Simulation summary

Formula & System & Method & Remark & Result \\
\hline
SiO$_2$ (amorphous, 4.1 surface OH per nm²) & C atom (in a molecule with no bond to the surface; bonded to 2 H, N and C) of intact adsorbed HNEtMe, coverage 0.69 × 10¹⁴ cm⁻² & HSE06 ΔSCF on r2SCAN+rVV10 geometries & its lab check passed, but had no case like this; one small patch, and a learned potential made the glass; the surface is metastable, as it has a lower form; at best metastable, as a reacted form is lower & C 1s BE (vs. E$_{vac}$ of the adsorbate-free surface, one-point calibration to experiment) 291.48 eV \\
(2×2)-O/Ru(0001) (0.25 ML, hcp hollow) & C atom (in CH3; bonded to 3 H, and to Ru of the surface) of reacted ZnMe2 (split into CH3Zn (on Ru) and CH3 (on Ru)), coverage 0.99 × 10¹⁴ cm⁻² & r2SCAN on r2SCAN+rVV10 geometries & other products may be lower & Q$_{Bader}$ of C (ground state) -0.29 e; C Bader charge (core-hole state, incl. hole charge) -1.15 e; Bader electrons gained by the adsorbate upon core-hole creation (overestimates the charge transfer) 0.69 \\
bare β-Si3N4(0001) & band of the antisymmetric Si-N stretch of N bonded to three Si (mixed with the skeletal bend at Si bonded to four N; the lower in wavenumber of 2 such; one mode per cell) at the reacting site after the step SiMe3(NMe2) → SiMe3* + NMe2*, 1.5 nm² cell & rev-vdW-DF2 & such values missed their lab check in r2SCAN+rVV10; the product may have lower forms & ν̃_harm 840 1/cm \\
a-InGaO (In:Ga = 3:1) & O atom (bonded to 3 In and 1 Ga at 2.01 to 2.28 Å), quenched structure 5, no defects & r²SCAN & such values missed their lab check; a learned potential made the glass & ¹⁷O quadrupolar coupling constant C_Q 2.62 MHz; η (EFG) 0.27 \\
uncovered (110) face of molybdenum & band of the antisymmetric C-H stretch of CH3 bonded to N (2 modes per cell) at the reacting site before the step NMe2* + H* → HNMe2 (earlier: HNMe2 dissociates at a bond to H), slab model with a cell area of 1.1 nm² & rev-vdW-DF2 & such values missed their lab check in r2SCAN+rVV10 & harmonic vibrational frequency (intensity-weighted average) 2941 1/cm \\
*SiCl$_3$F → *SiCl$_2$F + *Cl on the Si/Ti-terminated Ti$_5$Si$_3$(0001) facet & - & harmonic transition-state theory on RPBE//rev-vdW-DF2 & the program warned about an electronic state; the barrier may be too low, as DFT didn't follow the whole path & log10 of the forward rate constant in s⁻¹ at 200 °C 12.4; log10 of the forward rate constant in s⁻¹ at 300 °C 12.4; log10 of the forward rate constant in s⁻¹ at 400 °C 12.4; log10 k$_b$ (s⁻¹ per site, unit coverages) at 300 °C -3.7; log₁₀ of the surface reaction probability per collision from the gas phase at 300 °C 0.0 \\
zinc blende ZnO with Na on 25% of the cation sites and Al on 25% of the cation sites & stress-free, one quasi-random Zn24Na12Al12O48 cell & HSE06 on r2SCAN+rVV10 geometries & not checked against measurements & VBM relative to wurtzite, aligned at the anions -0.06 eV; CBM offset from the wurtzite phase with alignment at the anions -0.06 eV \\
wurtzite aluminium nitride & O$_{\mathrm{N}}$–Ti$_{\mathrm{Al}}$ complex, charge -1, spin 3/2, about C1 symmetry, nucleus: Al with 4 N at 1.81 to 1.90 Å, 3.2 Å from the atom with the most spin & HSE06 & the isotropic part lacks core polarization & ²⁷Al principal hyperfine constant A$_{ii}$ (smallest in magnitude) 11.5 MHz; intermediate-magnitude principal value of the ²⁷Al hyperfine tensor 11.8 MHz; aluminum-27 A-tensor principal value with the largest magnitude 14.0 MHz \\